First-principles data

We ran vdW-DF-cx on a two-dimensional crystal of O₂SrTl₂ (R3̄m, No. 166) (1-layer-thick film) and found that its cleaving energy is 0.38 J/m2.